Computed values

Task: estimate the time-dependent r2SCAN result for Al3 Mg1 Si5 [P-43m, no. 215].
Answer: energy loss at the strongest EEL peak by time-dependent density functional theory 15.2 eV

Q: What does DFT (r2SCAN) give for InGaAl2N4 [P-4m2]?
A: The calculated minimum direct band gap is 2.19 eV.